1. BiPd (P6₃/mmc, No. 194), substitutional Sb on the Bi site (Sb_Bi), 25% Sb-doped: SCAN density of electronic states g(E) within roughly 0.4 eV on either side of the Fermi level 0.461 states/eV per atom